Simulation summary

Calculations on the band of the bend of CH bonded to two C and Ru (mixed with the C-C stretch of CH3 bonded to C; C-C stretch of CH2 bonded to C and Ru; the higher in wavenumber of 2 such; one mode per cell) at the reacting site after the step O-H* + Ru(EtCp)(dmpd) → O-Ru(dmpd)* + EtCpH (dmpd = 2,4-dimethylpentadienyl) on OH-terminated α-cristobalite SiO$_{2}$(101) with 4.9 single Si-OH groups per nm² (slab model with a cell area of 1.6 nm²) with rev-vdW-DF2 (remark: such values missed their lab check in r2SCAN+rVV10; the product may have lower forms) yield a harmonic wavenumber of 1180 cm-1.